Computed values

At the DFT-PBEsol level, Mg2YIr2 (I4/mmm) (on the lattice of Mg2YFe2) shows a mean density of states in a window of roughly ±0.2 eV centred on EF of 0.416 states/eV per atom.

At the DFT (r2SCAN) level, Ti2FeIr2PdAl2 (P-4m2) (+2% biaxial strain in the (001) plane) shows a mean density of states in a window of roughly ±0.2 eV centred on EF of 0.438 states/eV per atom, a spin polarisation in the vicinity of the Fermi level of 24.34 %, a largest local spin magnetic moment μ_spin of 1.602 Bohr magnetons, a strain energy Es of 2.615 meV atom⁻¹ and a ⟨σ∥⟩ (tension positive) of 1.124 GPa.

At the r2SCAN+SOC level, CuAuZnPbSe4 (I-4, #82) (on the lattice of CuAuZnGeSe4) shows a mean density of states in a window of roughly ±0.2 eV centred on EF of 0.236 states/eV per atom.

According to DFT-PBEsol, Ru3Si (Fm-3m, #225) has a mean density of states in a window of roughly ±0.2 eV centred on EF of 1.351 states/eV per atom, a Fermi velocity averaged over the Fermi surface of 2.433 10⁵ m/s, a spin polarisation in the vicinity of the Fermi level of 7.49 % and a largest local spin magnetic moment μ_spin of 0.936 Bohr magnetons.

At the TM level, TaCu3 (Fm-3m, #225) shows a mean density of states in a window of roughly ±0.2 eV centred on EF of 0.357 states/eV per atom and a Fermi velocity averaged over the Fermi surface of 4.485 10⁵ m/s.

According to HSE12s, SrCu4P2 (R-3m) has a mean density of states in a window of roughly ±0.2 eV centred on EF of 0.088 states/eV per atom.

At the DFT (LDA) level, In3AlBi4 (R3m, #160) shows a mean density of states in a window of roughly ±0.2 eV centred on EF of 0.088 states/eV per atom.

At the DFT-PBEsol level, IrRh (Pmmn) shows a mean density of states in a window of roughly ±0.2 eV centred on EF of 1.065 states/eV per atom, a ħω_p (directional average) of 8.790 eV and a bulk resistivity × MFP, directional mean of 4.316 10⁻¹⁶ Ω m².

At the MS2 level, Cu2SiO3 (Imm2, #44) shows a mean density of states in a window of roughly ±0.2 eV centred on EF of 0.300 states/eV per atom.

According to DFT-PBEsol, KNa2Hg3SbP (R3m, #160) (on the lattice of KNa2Au3SbP) has a mean density of states in a window of roughly ±0.2 eV centred on EF of 0.609 states/eV per atom.

According to DFT-PBEsol, CaPdZnGe (R3m) has a mean density of states in a window of roughly ±0.2 eV centred on EF of 0.459 states/eV per atom, a Fermi velocity averaged over the Fermi surface of 5.722 10⁵ m/s, a G_VRH of 26.52 GPa, a Young's modulus (Voigt–Reuss–Hill average) of 70.14 GPa, an elastic constant C11 of 136.5 GPa and an elastic constant C12 of 79.44 GPa.

At the AM05+SOC level, V4In3 (P6/mmm, #191) (on the lattice of Ti4In3) shows a mean density of states in a window of roughly ±0.2 eV centred on EF of 1.175 states/eV per atom and a maximum on-site orbital magnetic moment (absolute value) of 0.036 Bohr magnetons.

According to DFT (LDA), La2SbTe (P4/mmm, #123) has a mean density of states in a window of roughly ±0.2 eV centred on EF of 0.380 states/eV per atom and a Fermi velocity averaged over the Fermi surface of 7.214 10⁵ m/s.

According to hybrid DFT (HSE06), FeCo4Ga3 (P4/mmm, #123) has a mean density of states in a window of roughly ±0.2 eV centred on EF of 0.373 states/eV per atom, a spin polarisation in the vicinity of the Fermi level of -38.86 % and a largest local spin magnetic moment μ_spin of 3.295 Bohr magnetons.

According to HISS, rock-salt ScP (Fm-3m) has a mean density of states in a window of roughly ±0.2 eV centred on EF of 0.061 states/eV per atom.

At the DFT-PBEsol level, Ca4GeAs (P4/mmm, #123) shows a mean density of states in a window of roughly ±0.2 eV centred on EF of 0.452 states/eV per atom, a G_VRH of 24.80 GPa, a Young's modulus (Voigt–Reuss–Hill average) of 61.82 GPa, an elastic constant C11 of 72.56 GPa, an elastic constant C12 of 34.45 GPa and an elastic constant C13 of 15.59 GPa.

According to DFT (r2SCAN), TiRhPdCu (Pmmm) (on the lattice of ZrRhPdCu) has a mean density of states in a window of roughly ±0.2 eV centred on EF of 0.316 states/eV per atom, a Fermi velocity averaged over the Fermi surface of 2.985 10⁵ m/s, a ħω_p (directional average) of 2.552 eV and a bulk resistivity × MFP, directional mean of 35.00 10⁻¹⁶ Ω m².

At the DFT (LDA) level, Mo3Co3Al2 (R32) (at 8 GPa) shows a mean density of states in a window of roughly ±0.2 eV centred on EF of 0.855 states/eV per atom.

At the DFT-PBEsol level, Ga4NPAs2 (Amm2) shows a mean density of states in a window of roughly ±0.2 eV centred on EF of 0.112 states/eV per atom.

According to HSEsol, Sr2YS3 (P-3m1, #164) (on the lattice of Ca2YS3) has a mean density of states in a window of roughly ±0.2 eV centred on EF of 0.196 states/eV per atom.

According to OFR2, YTiO (P4/nmm) (on the lattice of ScTiO) has a mean density of states in a window of roughly ±0.2 eV centred on EF of 0.780 states/eV per atom.

At the DFT (r2SCAN) level, HfPtPd2 (P4/mmm, #123) shows a mean density of states in a window of roughly ±0.2 eV centred on EF of 0.170 states/eV per atom, a Fermi velocity averaged over the Fermi surface of 3.707 10⁵ m/s, a ħω_p (directional average) of 2.526 eV, a Drude plasma frequency for light polarized in the basal plane of 2.512 eV, a bare c-axis plasma frequency ωp,c of 2.552 eV and a bulk resistivity × MFP, directional mean of 58.63 10⁻¹⁶ Ω m².

At the r2SCAN+D4 level, InGa3PBi3 (Amm2, #38) shows a mean density of states in a window of roughly ±0.2 eV centred on EF of 0.165 states/eV per atom.

At the DFT-PBEsol level, ScSn (Cmcm, #63) shows a mean density of states in a window of roughly ±0.2 eV centred on EF of 0.590 states/eV per atom and a Fermi velocity averaged over the Fermi surface of 4.262 10⁵ m/s.

At the AM05 level, CuAu2Zn (P4/mmm) shows a mean density of states in a window of roughly ±0.2 eV centred on EF of 0.304 states/eV per atom.

According to DFT (r2SCAN), PtNiB2 (Pmn21, #31) has a mean density of states in a window of roughly ±0.2 eV centred on EF of 0.345 states/eV per atom.

According to DFT (r2SCAN), V4NiGaC2 (P-6m2, #187) has a mean density of states in a window of roughly ±0.2 eV centred on EF of 0.579 states/eV per atom.

At the DFT-PBEsol level, AuIn2 (Fm-3m, #225) (+1% biaxial strain in the (110) plane) shows a mean density of states in a window of roughly ±0.2 eV centred on EF of 0.347 states/eV per atom, a Fermi velocity averaged over the Fermi surface of 11.47 10⁵ m/s, a strain energy Es of 0.990 meV atom⁻¹ and a ⟨σ∥⟩ (tension positive) of 0.897 GPa.

At the hybrid DFT (HSE06) level, Nb3Si2 (P4/mbm) shows a mean density of states in a window of roughly ±0.2 eV centred on EF of 0.479 states/eV per atom.

At the DFT (LDA) level, SnIn (C2/m, #12) (on the lattice of AgIn) shows a mean density of states in a window of roughly ±0.2 eV centred on EF of 0.452 states/eV per atom and a Fermi velocity averaged over the Fermi surface of 14.52 10⁵ m/s.

According to r2SCAN+rVV10, Cu3Au-type Pt3Pb has a mean density of states in a window of roughly ±0.2 eV centred on EF of 0.284 states/eV per atom and a Fermi velocity averaged over the Fermi surface of 3.063 10⁵ m/s.

At the vdW-DF-cx level, Rh5Cu (P4/mmm) (at 16 GPa) shows a mean density of states in a window of roughly ±0.2 eV centred on EF of 1.213 states/eV per atom.